First-principles data

Sc$_2$ZrAuN (P4/mmm) / r²SCAN / permittivity at 633 nm (ε1) 12 / permittivity at 633 nm (ε2) 15
ZrTa$_2$ (P6$_3$/mmc) / r²SCAN / unscreened plasma energy of free electrons 3.29 eV / least unscreened plasma energy over polarisations 3.07 eV / lowest plasmon 19.35 eV / sunlight absorbed by an opaque piece 36 % / daylight through a 10 nm film 15 % / width of hyperbolic range 0.00 eV